Calculated properties

r2SCAN on HSE06 geometries gives the Al-Au pair (Al_Si–Au_Si) in diamond cubic silicon (Fd-3m) (charge +1, spin 1/2, about Cs symmetry, nucleus: Au with 3 Si at 2.42 to 2.45 Å and 1 Al at 2.56 Å, part of the defect, 2.42 Å from the atom with the most spin) a Voronoi spin population of the atom of 0.136 electrons.